Crystal	Symmetry	Case	Method	Remark	Result
interstitial H in amorphous In-Ga-Zn oxide (In:Ga:Zn = 2:1:3)	-	162-atom sample no. 6	HSE06 + transition-state theory with r2SCAN prefactors	a learned potential made the glass; the activation energy is too high, to judge by measurements	log10 D (cm²/s) at 100 °C, q = +1 -20.2; log10 D (cm²/s) at 200 °C, q = +1 -16.1; log10 D (cm²/s) at 300 °C, q = +1 -13.5; log10 D (cm²/s) at 400 °C, q = +1 -11.7
silylation channel of the gas-phase CuI + SiH4 reaction leading to Cu(SiH3) + HI	-	-	PBE0-D3(BJ)//ωB97X-D3(BJ)	not checked against measurements	H(products) − H(reactants) at 298 K 98.7 kJ/mol
clean copper (111) surface	-	ordered monolayer of the amine C6H7N (R-NH2 → RNH2*, R = phenyl), 5.21 molecules per square nanometre, with 2 in the computational cell	rev-vdW-DF2	not checked against measurements	Φ_bare 5.07 eV
electron-impact ion-pair formation from gas-phase Zr(SiH3)Cl3 giving rearranged Zr(SiH3)Cl2⁺ and Cl⁻	-	-	r2SCAN-D4//ωB97X-D3(BJ)	not checked against measurements	thermochemical reaction threshold ΔE(0 K) 8.63 eV
amorphous HfO2 with 6.7 OH per nm²	-	reaction O-H* + Ru(tmm)(CO)3 → O-Ru(CO)3(tmm·H)* (Ru(tmm)(CO)3 = tricarbonyl(trimethylenemethane)ruthenium), 1.19 nm² cell, gas at 10 Pa	transition-state theory on rev-vdW-DF2//r2SCAN+rVV10	this method missed its lab check on sticking probabilities; one patch of a glass that a learned potential made; the product can fall back, so it assumes a further step that takes 1 s	log10(net TOF / s⁻¹) at 150 °C, without competing reactions -11.1; log10(net TOF / s⁻¹) at 250 °C, without competing reactions -11.7; log10(net TOF / s⁻¹) at 350 °C, without competing reactions -12.2; log10(net TOF / s⁻¹) at 450 °C, without competing reactions -12.5
amorphous In-Ga oxide (In:Ga = 3:1)	-	O atom (bonded to 4 In; 2.95 Å from the defect) at interstitial H (charge -1; as H on metal; nearest metals In at 1.8 Å, In at 2.1 Å, In at 3.1 Å, In at 3.5 Å and In at 3.7 Å)	r²SCAN	not checked against measurements; a learned potential made the glass; usually not the lowest form at this charge; without the cell's charged background, about 0.2 eV higher per unit of positive charge; with the core hole its sign may differ	O 1s binding energy shift in the initial-state approximation, relative to the O mean in the pristine film -0.29 eV; initial-state ΔBE(O 1s) vs. the same atom without the defect -0.22 eV
low-density a-InGaZnO4 model with ρ = 5.53 g·cm⁻³	-	Ga atom (bonded to 4 O; 3.67 Å from the defect) at an O vacancy holding one H (charge +1; as H on metal; the missing O was bonded to 3 In and 1 Zn; nearest metals In at 1.8 Å, In at 2.5 Å, In at 2.8 Å, In at 2.9 Å and Zn at 3.0 Å)	r²SCAN	such values missed their lab check; a learned potential made the glass	C_Q (e²qQ/h) of ⁷¹Ga -14.2 MHz; electric-field-gradient (EFG) asymmetry η 0.74
the reaction Al(N(CH3)2)(Me-amd)* → Al(Me-amd)* + N(CH3)2* on Al/Sc-terminated Al3Sc(111)	-	Me-amd: N,N'-dimethylacetamidinate	harmonic transition-state theory on RPBE//rev-vdW-DF2	-	log₁₀ of the forward rate constant kf (s⁻¹) at 200 °C 0.7; log₁₀ of the forward rate constant kf (s⁻¹) at 300 °C 2.8; log₁₀ of the forward rate constant kf (s⁻¹) at 400 °C 4.3; common logarithm of the rate constant of the back reaction in s⁻¹ per site, at 300 °C and unit coverages 9.8
wurtzite GaN doped with 8.33% Lu on the cation sites	-	(0001) film, +2% biaxial strain, one Ga44Lu4N48 SQS, single-domain	LDA	not checked against measurements	elastic constant C11 303 GPa; elastic constant C12 113 GPa; elastic constant C13 102 GPa; elastic constant C33 307 GPa; elastic constant C44 92 GPa
bare AlN(10-10)	-	reaction SiMe3(NMe2) → SiMe3* + NMe2* (dissociative adsorption), 0.93 nm² cell	r2SCAN+rVV10	not checked against measurements	adsorption energy before reaction, E(adsorbed) − E(separated) -1.91 eV; overall reaction energy, from the separated reactants to the product -2.65 eV
Al(C2H5)F* -> Al(C2H5)* + F* on γ-TiAl(110) with Al termination	-	-	optB88-vdW//rev-vdW-DF2	this method puts whole depositions too far uphill	reaction energy at infinite separation of the adsorbed species 0.33 eV
gaseous InMe2(PH3)⁻	-	singlet, in loosely held pieces, anion of: dimethyl(phosphine)indium	ωB97X-D3(BJ)	-	zero point energy (ZPE) 2.524 eV
product complex of the gas-phase reaction Hf(CH3)2Cp2 + Si(OH)(OSiH3)3 → Hf(CH3)Cp2(OH) + Si(CH3)(OSiH3)3	-	singlet; second reactant: a molecular model of a lone silanol; surface modeled: silica	PW6B95-D3(BJ)//ωB97X-D3(BJ)	not checked against measurements	H_rel (298 K, separated reactants as zero) -92.0 kJ/mol
H atom transfer from adsorbed HCN to the Si-terminated NbSi2(10-12) surface, leaving CN*	-	-	optB88-vdW//rev-vdW-DF2	not checked against measurements	reaction energy at infinite separation of the adsorbed species 0.40 eV
gaseous Ti(C5Me5)(NEt2)3	-	-	PBE0-D3(BJ)	-	shortest Ti-C bond in the coordination sphere of the central atom 2.416 angstrom; maximum centre–ligand Ti–C bond distance 2.484 angstrom; R(Ti-N), central atom-ligand 1.934 angstrom; partial charge on the central Ti from IAO population analysis 1.30 e; Bader charge of the central Ti atom 2.04 e
quartz (SiO2)	P3221	interstitial hydrogen complexed with arsenic on the silicon site, total magnetic moment 1 μB for q = +1 and 0 μB for q = 0, metastable configuration at q = 0	HSE	one charge is never the lowest (negative U); such values missed their lab check	Franck–Condon shift dFC in charge state +1, from the geometry of charge state 0 1.50 eV; Huang–Rhys factor on the q = +1 potential energy surface, starting from the q = 0 structure 49; effective harmonic phonon energy of the q = +1 potential energy curve in the +1/0 configuration coordinate diagram 25 meV; Franck–Condon shift dFC in charge state 0, from the geometry of charge state +1 1.84 eV; Huang–Rhys factor on the q = 0 potential energy surface, starting from the q = +1 structure 63; effective harmonic phonon energy of the q = 0 potential energy curve in the +1/0 configuration coordinate diagram 25 meV
H atom transfer from adsorbed SiH2Cl2 to the Si-terminated NiSi2(111) surface, leaving SiHCl2*	-	-	harmonic transition-state theory on RPBE//rev-vdW-DF2	the reactant is unbound in this method, so this means little	log₁₀ of the forward rate constant kf (s⁻¹) at 200 °C 6.5; log₁₀ of the forward rate constant kf (s⁻¹) at 300 °C 7.5; log₁₀ of the forward rate constant kf (s⁻¹) at 400 °C 8.1
B2 YIn	Pm-3m	r2SCAN structure	r2SCAN + Boltzmann transport with a constant mean free path	not checked against measurements	transverse orbital magnetoresistance Δρ/ρ at Bλ = 100 T nm (averaged over three axes) 0.74 %; transverse orbital magnetoresistance Δρ/ρ at Bλ = 1000 T nm (averaged over three axes) 49 %; relative resistivity change from orbital motion in a longitudinal magnetic field, averaged over three axes at Bℓ = 100 T nm 0.14 %; relative resistivity change from orbital motion in a longitudinal magnetic field, averaged over three axes at Bℓ = 1000 T nm 4.2 %
tetragonal PbTiO3	-	tin on the lead site	r2SCAN with HSE06 band edges	-	maximum stable charge state 2 e; lowest stable defect charge state 0.00 e
Si(111), with one H on each top Si atom	-	etch step (*Si)SiHCl2 + H(g) → *Si• + SiH2Cl2(g) (H• breaking the last Si-Si back bond), 1.15 nm² cell	HSE06-D3(BJ)//r2SCAN+rVV10 with a ωB97M-V cluster correction	r2SCAN+rVV10 missed its lab check on barriers; no saddle was found; semilocal DFT tends to lower or remove radicals' barriers	highest overall barrier between any state and a later state, with the desorption step counted 0.36 eV
4H-SiC	P63mc	Re on Si's site, on the hexagonal site of Si, net spin 1 μB at charge 0 and 0 μB at charge -1	HSE	such barriers missed their lab check, and real ones can be far lower	classical barrier to electron trapping by the defect in charge state 0, from configuration-coordinate curves 0.09 eV; Marcus barrier for conduction-band electron capture by the 0 charge state 0.08 eV
amorphous SiCN:H dielectric whose H atomic fraction is 39% (represented by Si36N22C28H54)	-	reaction Si-C + H2O → Si-OH + H-C of one molecule with one Si-C bond, lowest obtained in a survey of bonds of the same type	rev-vdW-DF2 on r2SCAN+rVV10 geometries	the same calculation in r2SCAN+rVV10 missed its lab check on reaction energies; the glass is a bond-switching model	reaction energy ΔE referenced to the isolated molecule and the bare glass, negative if favorable -1.97 eV
β-Si3N4	P63/m	interstitial iron, M_tot = 2 μ_B at q = -2, M_tot = 1 μ_B at q = -3	HISS	the same atoms are lower as another defect; may be a broken-symmetry spin state	generalized coordinate change ΔQ, charge states -2/-3 2.59 amu^½ Å; maximum ionic displacement between the -2 and -3 charge states 0.26 angstrom
an interstitial N2 molecule in amorphous Ga-Zn oxide (Ga:Zn = 1:5)	-	at a site beside a void where it rests at charge 0 as an N2 molecule, with N bonded to no metal, and N bonded to Zn at 2.39 Å, Fermi level at the conduction band minimum, against N2 gas	HSE06 (relaxed in HSE06)	a learned potential made the glass; not checked against measurements; without dispersion; one site in one model	formation energy of the defect in the 0 charge state 0.74 eV
tetragonal CuAl2	I4/mcm	substitutional-interstitial Ti-C pair (Ti on the Al site), theta-phase crystal structure, 96 atomic sites per supercell	r²SCAN	not checked against measurements; the interaction reaches far, so further shells and periodic images may matter; may not be converged with the k-mesh; only an order of magnitude, with no vibrational entropy	common logarithm of the equilibrium pair formation constant at 100 °C (pairs over the product of unbound solutes, each normalised per host atom, at infinite dilution) 2.9; common logarithm of the equilibrium pair formation constant at 400 °C (pairs over the product of unbound solutes, each normalised per host atom, at infinite dilution) 2.2
missing O atom near the interface of amorphous Al2O3 with amorphous SiO2	-	at a depth of 3.7 Å in amorphous Al2O3 from interface 1, 3-fold coordinated by Al	HSE	one site in one model; includes a wider rearrangement of the stack; not converged with the cell's size; a lower structure may be missing; this method missed its lab check	(+2/0) charge transition level above the VBM of amorphous Al2O3 3.47 eV; depth of the (+2/0) defect level below the conduction band edge of amorphous Al2O3 1.97 eV; (+2/0) charge transition level above the VBM of amorphous SiO2 3.99 eV; depth of the (+2/0) defect level below the conduction band edge of amorphous SiO2 3.49 eV
amorphous 2:1:2 indium-gallium-zinc oxide	-	O atom (neighbours Zn at 1.98 Å (which has 4 O), Zn at 2.07 Å (4 O), In at 2.16 Å (6 O), In at 2.18 Å (6 O); 2.74 Å from the defect) at an O vacancy holding one H (charge +1; as H on metal; the missing O was bonded to 2 Ga and 1 Zn; nearest metals Ga at 1.8 Å, Zn at 2.1 Å, Ga at 2.3 Å, Zn at 2.9 Å and In at 3.2 Å)	LAK ΔSCF on r2SCAN geometries	not checked against measurements; a learned potential made the glass; without the cell's charged background, about 0.2 eV higher per unit of positive charge	O 1s core-level binding energy shift relative to the O average in the defect-free film -0.26 eV
bare (0001) surface of α-Al2O3	-	surface Al atom (bonded to 3 O, and to Cl of the adsorbate; 0.4 Å above the adsorbate-free surface's top heavy atom; one of 3 alike) beside intact adsorbed HfCl4, at a coverage of 0.73/nm²	r2SCAN on r2SCAN+rVV10 geometries	at best metastable, as a reacted form is lower	ground-state QTAIM charge of Al 2.46 e; Bader charge of Al with the core hole (hole charge included) 2.86 e
cubic C	Fd-3m	fluorine at a substitutional site, charge +2, spin 1/2, about C3v symmetry, nucleus: C with 4 C at 1.53 to 1.57 Å, 2.31 Å from the atom with the most spin, mean of 3 alike	HSE	-	¹³C hyperfine A-tensor eigenvalue closest to zero 11.6 MHz; principal ¹³C hyperfine coupling constant of intermediate magnitude 11.7 MHz; principal ¹³C hyperfine coupling constant of largest magnitude 16.4 MHz; core spin-polarisation contribution to the ¹³C Fermi contact term -1.00 MHz
zinc-blende Si0.5Ge0.5	-	iron on the silicon site, ordered-alloy cell, N↑ − N↓ equivalent to 5 μB with defect charge -1 and 4 μB with defect charge -2	HISS	this method missed its lab check	trap level Et − Ev (−1/−2) 0.87 eV; trap depth Ec − Et (−1/−2) 0.48 eV
the gas-phase reaction PdCl2(PMe3)2 → PdCl2(PMe3) + PMe3	-	-	CCSD(T)//PBE0-D3(BJ)	not checked against measurements	BDE at 298 K 174.6 kJ/mol
gas-phase reaction of Ru(CO)3 with H2O giving the oxidative-addition product RuH(OH)(CO)3	-	-	CCSD(T)//ωB97X-D3(BJ)	the same calculation in ωB97M-V missed its lab check on transition metals' reaction enthalpies	H(products) − H(reactants) at 298 K -116.0 kJ/mol